The complex formed by Cl substituting for C and Ti substituting for Si in 4H-SiC (4H polytype, charge -1, spin 1, on the quasi-cubic site of C and the quasi-cubic site of Si, about Cs symmetry, nucleus: Si with 4 C at 1.81 to 1.91 Å, 3.17 Å from the atom with the most spin, mean of 4 alike) was studied in PBEsol on HSE06 geometries (remark: the isotropic part lacks core polarization), where its A_iso(²⁹Si) equals -10.9 MHz and its ²⁹Si dipolar hyperfine coupling T (A∥ = a_iso + 2T) equals -0.51 MHz. Within ωB97M-V/C-PCM//B3LYP-D4, Al–N bond cleavage in AlCl₂(H₂O)-NH₂ (a cluster model of AlN) by H₃PO₄ in aqueous solution (1 M etchant, 3 more waters treated explicitly, bond from the metal to the incoming group forms first) (remark: this method missed its lab check; includes the metal's uptake of water; the metal may hold too few waters) is found to have a relative Gibbs energy of the pre-reactive complex (25 °C, separated reactants as zero) of -33.8 kJ/mol, a ΔG of TS1 for Al-O bond formation at 25 °C with respect to the separate reactants of 16.0 kJ/mol, a Gibbs free energy at 25 °C of intermediate Int1 (after the metal binds a new ligand other than water, before bond cleavage) referenced to the infinitely separated reactants of -3.8 kJ/mol, a ΔG‡ of TS2 (3 H transfers) measured from the separated reactants at 25 °C of 2.5 kJ/mol, a Gibbs free energy of the second intermediate (bond intact, new non-water ligand on the metal) relative to the separated reactants at 25 °C of -60.9 kJ/mol and a TS3 free energy vs. free reactants (H transfer with Al-N bond rupture, 25 °C) of 4.4 kJ/mol. Within TASK on r²SCAN geometries, 3C-SiC (F-43m) with Cd on 6.25% of the Si sites (3.0×10²¹ cm⁻³) (periodic array of neutral dopants, at the undoped r2SCAN lattice, no spin-orbit coupling) (remark: not checked against measurements; its carriers are neither clearly free nor bound; the valence band edge is ill-defined) is found to have a doping-induced energy shift of the lowest VBM sublevel, majority spin of -0.644 eV, a spectral weight of the lowest majority-spin VBM-derived level of 37 %, a majority-spin VB edge shift (doped − undoped), second-lowest split level of 0.294 eV and a spectral weight of the next-to-lowest majority-spin level formed by the splitting of the top of the valence band of 52 %. Intact adsorbed AlCl3 on α-cristobalite-phase SiO₂(101) with 4.9 surface Si-H species per nm² (surface coverage 0.61 nm⁻²) was studied in r²SCAN on r²SCAN+rVV10 geometries, where its vacuum level (VL) shift due to the adsorbate, referenced to the adsorbate-free surface equals 0.75 eV. Within r²SCAN+rVV10//rev-vdW-DF2, CH₃ adsorbate on the Al-terminated θ-CuAl₂(001) surface carrying 2.2 dmap nm⁻² (1.83 nm² cell, dmap: 1-dimethylamino-2-propoxide) (remark: the same calculation in rev-vdW-DF2 missed its lab check on clean surfaces; the surface itself rearranges; the clean surface's cell may differ in width) is found to have an adsorption energy penalty vs. the clean surface (positive = weaker binding) of 0.07 eV. Within ωB97X-D3(BJ), the gas-phase oxidative addition TaHCp2 + HBr → TaH2Cp2Br is found to have a Hirshfeld atomic charge on tantalum in reactant 1 of 0.24 e, a Br–H interatomic distance for the bond undergoing reaction in the second reactant of 1.42 Å, a BO_Mayer(Br–H) of the reacting bond in reactant 2 of 0.99 and a Hirshfeld charge of the bromine atom in the second reactant of -0.10 e. Within harmonic transition-state theory on optB88-vdW//rev-vdW-DF2, the reaction Ru(CO)2* → Ru(CO)* + CO* on Al/Ru-terminated RuAl(110) (remark: the same calculation in rev-vdW-DF2 missed its lab check on barriers) is found to have a log10 of the rate constant of the forward reaction in s⁻¹ at 200 °C of 10.0, a log10 of the rate constant of the forward reaction in s⁻¹ at 300 °C of 10.6, a log10 of the rate constant of the forward reaction in s⁻¹ at 400 °C of 11.0 and a log10(k_rev/s⁻¹) at 300 °C, per site at unit coverages of 12.1. Within rev-vdW-DF2, solid Y(hfac)3(C4H6N2)2 (C4H6N2 has SMILES Cn1ccnc1) (ordered model of a disordered molecular solid, space group C2/c, 2 formula units in the primitive cell, assumed isostructural with the dysprosium analog) (remark: this method missed its lab check on differences between like compounds; probably too high, as the crystal has no thermal expansion or disorder; a very soft mode may overstate the entropy and pressure) is found to have a subl. entropy (298 K, 1 bar) of 347 J/(mol K). Within r²SCAN+rVV10//rev-vdW-DF2, the surface dissociation step Hf(NH)F* + * → Hf(NH)* + F* on Hf/N-terminated HfN(100) (remark: this method puts whole depositions too far uphill) is found to have a ΔE of reaction with adsorbates at infinite separation of 0.86 eV. Within HSE06-D3(BJ)//r²SCAN+rVV10, the reaction Ca* + Ga(CH3)3(g) → [1 Ga in Ca's place, with 1 CH3 adsorbed]* + Ca(CH3)2(g) at a top Ca atom (originally bonded to 5 O) on bare CaO(100) (1.37 nm² cell) (remark: not checked against measurements) is found to have a ΔE of the conversion reaction of 4.24 eV. An In atom (neighbours O at 2.05, 2.11, 2.16, 2.16 and 2.36 Å; nearest metal Ga at 3.03 Å) in amorphous phase of InGaZnO₄ (3 K/ps quench) (sample 6, generated by quenching, no defect introduced) was studied in HSE06 ΔSCF on r²SCAN geometries (remark: not checked against measurements; a learned potential made the glass), where its In 3d core-level shift (CLS) from the mean In binding energy in the pristine film equals 0.35 eV. Within transition-state theory on RPBE with PBEsol's prefactor, W/Rh(100), single adatom at a close-packed step (remark: the same calculation in r2SCAN+rVV10 missed its lab check on barriers; the adatom is metastable, as it's lower once it enters or rearranges the surface) is found to have a single-path rate of adatom descent at the step via the hopping mechanism at 25 °C of 5.2e-22 s⁻¹, a single-path rate of adatom descent at the step via the hopping mechanism at 100 °C of 3e-15 s⁻¹, a single-path rate of adatom descent at the step via the hopping mechanism at 250 °C of 1.6e-07 s⁻¹ and a single-path rate of adatom descent at the step via the hopping mechanism at 400 °C of 0.0030 s⁻¹. Within harmonic transition-state theory on optB88-vdW//rev-vdW-DF2, the reaction AlH3(N(CH3)3)* → AlH2(N(CH3)3)* + H* on Al/Sc-terminated Al3Sc(111) precovered with 3.0 (Cp) per nm² (periodic surface cell of 2.03 square nanometres) (remark: the same calculation in rev-vdW-DF2 missed its lab check on clean surfaces' barriers; the surface itself rearranges; may include a further rebuilding of the surface; no saddle, as the path falls straight to the products; may be too fast, as any rise to the separated fragments isn't counted) is found to have a log10 of the rate constant of the forward reaction in s⁻¹ at 200 °C of 11.4, a log10 of the rate constant of the forward reaction in s⁻¹ at 300 °C of 11.5, a log10 of the rate constant of the forward reaction in s⁻¹ at 400 °C of 11.6 and a log10 of the reactive sticking coefficient at 300 °C, neglecting site blocking by the layer of 0.0. An O atom (neighbours Ga at 1.85 Å (which has 4 O), Ga at 1.87 Å (4 O), Ga at 1.95 Å (5 O); 3.12 Å from the defect) at an O vacancy (charge 0; the missing O was bonded to 3 Ga; nearest metals Ga at 1.6 Å, Ga at 1.7 Å, Ga at 1.8 Å, Ga at 3.2 Å and Ga at 3.4 Å) in amorphous Ga₂O₃ was studied in r2SCAN (remark: not checked against measurements; a learned potential made the glass; with the core hole its sign may differ), where its O 1s binding energy shift in the initial-state approximation, relative to the O mean in the pristine film equals 0.04 eV and its initial-state O 1s core-level binding energy shift relative to the same atom in the defect-free structure equals 0.25 eV. an unsupported (0001)-oriented slab of 6 cation layers from the P-3m1 hexagonal polymorph of La₂O₃ (indexed on a 3.9 × 3.9 × 6.1 Å cell, 2×2 cell, bare, doped with 2 N for O and 1 O vacancy per 53 Å² cell, dopants in the second cation layer) was studied in one-shot HSE06 on r²SCAN+rVV10 orbitals and geometries (remark: not checked against measurements; the k-mesh can miss a band edge), where its ionization potential (IP) at the face nearest the dopants equals 4.38 eV, its IE (face away from the dopants) equals 4.85 eV, its surface electron affinity on the side of the slab closer to the dopants equals 1.60 eV, its electron affinity Eea of the film face away from the dopants equals 2.07 eV and its theoretical VBM–CBM gap (counting any surface states) equals 2.78 eV. H2 adsorbed on Mo(321) precovered with 2.4 acac per nm² (1.67 nm² cell, acac: acetylacetonate) was studied in optB88-vdW//rev-vdW-DF2 (remark: the same calculation in rev-vdW-DF2 missed its lab check on clean surfaces; it may split as it lands), where its binding energy to the surface (negative if bound) equals -0.34 eV. Within RPBE//rev-vdW-DF2, the reaction CNH* → CN* + H* on Si-terminated IrSi(011) (axes b < a < c) precovered with 15.3 Si per nm² (1.57 nm² cell) (remark: not checked against measurements; the surface itself rearranges; an adsorbed state may be short-lived; the layer is metastable) is found to have a ΔE of reaction with adsorbates at infinite separation of -0.79 eV. Ca on Al's site next to Zn on Al's site in α-Al2O3 (space group R-3c) (charge -1, spin 1/2, about C1 symmetry, nucleus: Al with 6 O at 1.85 to 1.96 Å, 1.91 Å from the atom with the most spin) was studied in DD-PBE0 on HSE06 geometries (remark: the isotropic part lacks core polarization), where its isotropic ²⁷Al HFCC equals -10.1 MHz and its ²⁷Al dipolar hyperfine coupling b (A∥ = a_iso + 2b) equals 2.09 MHz. Al on In's site next to Zn on In's site in bixbyite In2O3 (space group Ia-3) (charge 0, spin 1/2, on the In site with 6 O at a mean 2.18 Å and the In site with 6 O at a mean 2.19 Å, about C1 symmetry, nucleus: Al with 6 O at 1.91 to 2.02 Å, part of the defect, 1.99 Å from the atom with the most spin) was studied in PBEsol on HSE06 geometries (remark: a lower, rearranged state exists; the isotropic part lacks core polarization), where its isotropic ²⁷Al HFCC equals -17.5 MHz and its ²⁷Al dipolar hyperfine coupling b (A∥ = a_iso + 2b) equals 0.56 MHz. Within r²SCAN-D4//ωB97X-D3(BJ), the gas-phase dissociative ionization e⁻ + CrCp(OH) → Cr(OH)⁺ + Cp + 2 e⁻ (remark: not checked against measurements) is found to have a thermodynamic threshold (T = 0 K) of 10.95 eV. Within LAK on r²SCAN geometries, an O atom (bonded to 2 In and 1 Ga; 3.00 Å from the defect) at interstitial H (charge -1; as H on metal; nearest metals Ga at 1.7 Å, In at 1.8 Å, Ga at 2.7 Å, In at 3.1 Å and Ga at 3.3 Å) in amorphous InGaO_x (In/Ga = 1/1) (remark: such values missed their lab check; a learned potential made the glass; usually not the lowest form at this charge; includes a lasting rearrangement of the glass) is found to have a C_Q (e²qQ/h) of ¹⁷O of 5.52 MHz. the gas-phase proton-transfer reaction BCl₂I + HI → BClI₂ + HCl was studied in transition-state theory with Eckart tunneling on CCSD(T)//ωB97X-D3(BJ) (remark: the same calculation in ωB97M-V missed its lab check on rates; its basis overbinds saddles with such heavy atoms, so the barrier is probably too low), where its log10 rate constant (cm3 molecule-1 s-1, 100 °C, high-P limit) equals -27.4, its log10 rate constant (cm3 molecule-1 s-1, 200 °C, high-P limit) equals -24.4, its log10 rate constant (cm3 molecule-1 s-1, 300 °C, high-P limit) equals -22.4 and its log10 rate constant (cm3 molecule-1 s-1, 400 °C, high-P limit) equals -20.9. Within r²SCAN + harmonic transition-state theory, diffusion of interstitial N in hexagonal Os (space group P6₃/mmc) (fastest direction: [001], at 1 bar NH₃ and 1 bar H₂, dilute limit, compound formation neglected) (remark: this method missed its lab check on diffusivities; reaching this path from the most stable site may cost more) is found to have a base-10 logarithm of the permeability in atoms per meter per second at 100 °C of -46.0, a base-10 logarithm of the permeability in atoms per meter per second at 400 °C of -15.0 and a base-10 logarithm of the permeability in atoms per meter per second at 800 °C of -0.4. t-phase HfO₂ (space group P42/nmc) with 12.5 cation% Sc and 6.25 cation% Mo (relaxed lattice parameters and positions (zero stress), one Hf₂₆Sc₄Mo₂O₆₄ SQS, no configurational averaging) was studied in HSE06 on r²SCAN+rVV10 geometries (remark: the same calculation in r2SCAN+rVV10 missed its lab check; the tetragonal cell is distorted, and is tetragonal only on average), where its ΔE relative to the polar Pca2_1 phase equals 15.8 meV per formula unit.